r²SCAN gives ZnO (hexagonal, P63mc) with 6.25% La occupancy on the Zn site (2.6×10²¹ cm⁻³) (periodic charge-neutral doping, pristine r2SCAN lattice constants, SOC not included) (remark: not checked against measurements) an ε_F − ε_c for rigid undoped-host bands at matched electron concentration of 1.769 eV and a N(E_F) of the undoped host with rigid bands filled to the same electron concentration of 3.3e+21 per eV per cm³.
LAK on r²SCAN geometries predicts that In2O3 (Ia-3) doped on In sites at an atomic ratio Si/(Si + In) = 6.25% (1.9×10²¹ cm⁻³) (r2SCAN cell dimensions of the dopant-free crystal, periodic neutral dopants on 6-coordinate sites with O ligands, local point group -3, spin-orbit effects excluded) (remark: not checked against measurements; another form is close in energy, and other methods may prefer it) has a Fermi level position above the CBM (pristine host, same electron density, compensating jellium) of 1.660 eV.
r²SCAN gives In2O3 (Ia-3) doped on In sites at an atomic ratio Hf/(Hf + In) = 6.25% (1.9×10²¹ cm⁻³) (r2SCAN cell dimensions of the dopant-free crystal, periodic neutral dopants on 6-coordinate sites with O ligands, local point group 2, spin-orbit effects excluded) (remark: not checked against measurements; another form is close in energy, and other methods may prefer it) a Fermi level position above the CBM (pristine host, same electron density, compensating jellium) of 1.702 eV.
r²SCAN predicts that GaN:Si (P6₃mc) with [Si] = 6.1×10²⁰ cm⁻³ (1.39% of Ga sites) (periodic charge-neutral doping, pristine r2SCAN lattice constants, SOC not included) (remark: not checked against measurements) has a Fermi level relative to the conduction band minimum of 0.962 eV.
LAK on r²SCAN geometries predicts that Si (Fd-3m) with Sb on 0.463% of the Si sites (2.3×10²⁰ cm⁻³) (periodic array of neutral dopants, at the undoped r2SCAN lattice, no spin-orbit coupling) (remark: not checked against measurements) has a Fermi level relative to the conduction band minimum of 0.114 eV.
HSE06 on r²SCAN geometries predicts that SnO2 (P42/mnm) doped on the O site at an atomic ratio F/(F + O) = 1.56% (8.6×10²⁰ cm⁻³) (periodic charge-neutral doping, pristine r2SCAN lattice constants, SOC not included) (remark: not checked against measurements) has an ε_F − ε_c for rigid undoped-host bands at matched electron concentration of 1.130 eV and a N(E_F) of the undoped host with rigid bands filled to the same electron concentration of 1.4e+21 per eV per cm³.
TASK on r²SCAN geometries predicts that InGaZnO4 (R3m) with F on 2.78% of the O sites (1.4×10²¹ cm⁻³) (crystal with Ga and Zn in separate layers, periodic array of neutral dopants, site beside 1 Ga and 3 Zn, at the undoped r2SCAN lattice, site symmetry m, no spin-orbit coupling) (remark: not checked against measurements; another form is close in energy, and other methods may prefer it) has a Fermi level relative to the conduction band minimum of 1.248 eV.
TASK on r²SCAN geometries predicts that a 3C-SiC crystal (F-43m) with 1.8×10²¹ phosphorus atoms per cubic centimeter incorporated on 3.7% of its carbon sites (periodic charge-neutral doping, pristine r2SCAN lattice constants, SOC not included) (remark: not checked against measurements) has a Fermi level relative to the conduction band minimum of 0.743 eV.
HSE06 on r²SCAN geometries predicts that 4H-SiC (P63mc) at a substitutional As doping level of 7.6×10²⁰/cm³ (1.56% of Si lattice sites) (neutral dopants periodically arranged on quasi-cubic sites (4 C neighbors, symmetry 3m), undoped lattice constants from r2SCAN, SOC omitted) (remark: not checked against measurements; another form is close in energy, and other methods may prefer it) has a Fermi level relative to the conduction band minimum of 0.275 eV.
TASK on r²SCAN geometries predicts that a 3C-SiC crystal (F-43m) with 3.0×10²¹ phosphorus atoms per cubic centimeter incorporated on 6.25% of its carbon sites (periodic charge-neutral doping, pristine r2SCAN lattice constants, SOC not included) (remark: not checked against measurements; the Fermi level is uncertain) has a Fermi level relative to the conduction band minimum of 0.940 eV.
TASK on r²SCAN geometries gives crystalline InGaZnO4 (R3m) at a substitutional Sn doping level of 3.1×10²¹/cm³ (In-site fraction 25%) (periodically doped crystal, Ga and Zn segregated by layer, neutral dopants, cell held at the pristine r2SCAN size and shape, no spin-orbit interaction) (remark: not checked against measurements) an ε_F − ε_c for rigid undoped-host bands at matched electron concentration of 1.899 eV and a N(E_F) of the undoped host with rigid bands filled to the same electron concentration of 3.3e+21 per eV per cm³.
TASK on r²SCAN geometries predicts that As-doped Si3Ge (P-4m2, 1.5×10²¹ cm⁻³, 4.17% of Si sites substituted) (ordered alloy, periodic array of neutral dopants, site beside 2 Si and 2 Ge, at the undoped r2SCAN lattice, site symmetry mm2, no spin-orbit coupling) (remark: not checked against measurements; another form is close in energy, and other methods may prefer it; the sampled k-points may miss some valleys) has a Fermi level position above the CBM (pristine host, same electron density, compensating jellium) of 0.622 eV.
TASK on r²SCAN geometries predicts that ZnO:Zr (P6₃mc) with [Zr] = 8.8×10²⁰ cm⁻³ (2.08% of Zn sites) (periodic charge-neutral doping, pristine r2SCAN lattice constants, SOC not included) (remark: not checked against measurements) has a Fermi level relative to the conduction band minimum of 1.383 eV.
LAK on r²SCAN geometries predicts that crystalline InGaZnO4 (R3m) at a substitutional H doping level of 3.1×10²¹/cm³ (O-site fraction 6.25%) (crystal with Ga and Zn in separate layers, periodic array of neutral dopants, site beside 1 Ga and 3 Zn, at the undoped r2SCAN lattice, no spin-orbit coupling) (remark: not checked against measurements) has a Fermi level position above the CBM (pristine host, same electron density, compensating jellium) of 1.961 eV.
HSE06 on r²SCAN geometries gives crystalline InGaZnO4 (R3m) at a substitutional Hf doping level of 3.1×10²¹/cm³ (Ga-site fraction 25%) (periodically doped crystal, Ga and Zn segregated by layer, neutral dopants, cell held at the pristine r2SCAN size and shape, no spin-orbit interaction) (remark: not checked against measurements) a Fermi level position above the CBM (pristine host, same electron density, compensating jellium) of 2.116 eV.
TASK on r²SCAN geometries gives Sb-doped SiGe (F-43m, 3.7×10²⁰ cm⁻³, 1.56% of Si sites substituted) (ordered alloy, neutral dopants in a periodic supercell, undoped r2SCAN lattice parameters, without SOC) (remark: not checked against measurements) an ε_F − ε_c for rigid undoped-host bands at matched electron concentration of 0.148 eV and a N(E_F) of the undoped host with rigid bands filled to the same electron concentration of 3.6e+21 per eV per cm³.
LAK on r²SCAN geometries predicts that heavily Sb-doped Si3Ge (P-4m2) with 0.694% substitution on the Si sublattice (2.5×10²⁰ cm⁻³) (ordered alloy, periodic array of neutral dopants, site beside 2 Si and 2 Ge, at the undoped r2SCAN lattice, site symmetry mm2, no spin-orbit coupling) (remark: not checked against measurements; another form is close in energy, and other methods may prefer it; the sampled k-points may miss some valleys) has a Fermi level relative to the conduction band minimum of 0.227 eV.
TASK on r²SCAN geometries predicts that crystalline InGaZnO4 (R3m) at a substitutional Ti doping level of 1.4×10²¹/cm³ (Ga-site fraction 11.1%) (periodically doped crystal, Ga and Zn segregated by layer, neutral dopants, cell held at the pristine r2SCAN size and shape, no spin-orbit interaction) (remark: not checked against measurements; dopant states pin the Fermi level, so the carrier count is an estimate) has an ε_F − ε_c for rigid undoped-host bands at matched electron concentration of 1.112 eV and a N(E_F) of the undoped host with rigid bands filled to the same electron concentration of 1.9e+21 per eV per cm³.
LAK on r²SCAN geometries predicts that c-Ge (Fd-3m) at a substitutional Sb doping level of 2.0×10²⁰ cm⁻³ (atomic fraction 0.463%) (periodic dopants in the neutral charge state, undoped r2SCAN lattice vectors, spin-orbit effects omitted, bottom of the conduction band taken at L) (remark: not checked against measurements; the sampled k-points may miss some valleys) has a Fermi level relative to the conduction band minimum of 0.193 eV.
r²SCAN gives ZnO:Ga (P6₃mc) with [Ga] = 5.9×10²⁰ cm⁻³ (1.39% of Zn sites) (periodic charge-neutral doping, pristine r2SCAN lattice constants, SOC not included) (remark: not checked against measurements) a Fermi level relative to the conduction band minimum of 0.868 eV.
r²SCAN gives SnO2 (P42/mnm) with Sb on 4.17% of the Sn sites (1.1×10²¹ cm⁻³) (periodic array of neutral dopants, at the undoped r2SCAN lattice, no spin-orbit coupling) (remark: not checked against measurements; the Fermi level is uncertain) a Fermi level relative to the conduction band minimum of 1.289 eV.
LAK on r²SCAN geometries gives Sb-doped SiGe (F-43m, 2.2×10²⁰ cm⁻³, 0.926% of Si sites substituted) (ordered alloy, neutral dopants in a periodic supercell, undoped r2SCAN lattice parameters, without SOC) (remark: not checked against measurements) an ε_F − ε_c for rigid undoped-host bands at matched electron concentration of 0.103 eV and a N(E_F) of the undoped host with rigid bands filled to the same electron concentration of 3.3e+21 per eV per cm³.
LAK on r²SCAN geometries predicts that InGaZnO4 (R3m) with Hf on 25% of the Zn sites (3.1×10²¹ cm⁻³) (crystal with Ga and Zn in separate layers, periodic array of neutral dopants, at the undoped r2SCAN lattice, no spin-orbit coupling) (remark: not checked against measurements) has a Fermi level position above the CBM (pristine host, same electron density, compensating jellium) of 2.691 eV.
TASK on r²SCAN geometries predicts that 4H-SiC (P63mc) at a substitutional P doping level of 7.6×10²⁰/cm³ (1.56% of Si lattice sites) (neutral dopants periodically arranged on quasi-cubic sites (4 C neighbors, symmetry 3m), undoped lattice constants from r2SCAN, SOC omitted) (remark: not checked against measurements; another form is close in energy, and other methods may prefer it) has a Fermi level relative to the conduction band minimum of 0.311 eV.